Computed values

Within hybrid DFT (HSE06), C on a lattice site complexed with Ga on a lattice site in germanium (at the experimental lattice parameters, charge state -1, C_3v symmetry) is found to have a mean C–Ge distance over 3 neighbors of the defect C atom in a 64-site cell with one k-point of 2.078 angstrom.